Computed values

At the r2SCAN on r2SCAN+rVV10 geometries level, the reaction Si-N + H2 → Si-H + H-N of one molecule with one Si-N bond in amorphous Hf2Si2O5N2 (at one 1.78 Å bond picked for a low product, with the attacked Si bonded to 3 O and 1 N, and the leaving N to 3 Si at angles of 116° and 120° to the bond) (remark: barely checked against measurements; a learned potential made the glass; probably about 0.2 eV too low, to judge by coupled cluster on molecules; the search is unsure in glasses with a metal) shows a reaction barrier measured from the free molecule and the empty glass of 1.65 eV and an activation energy E$_a$ from the lowest-energy pre-reaction state at the bond of 1.19 eV.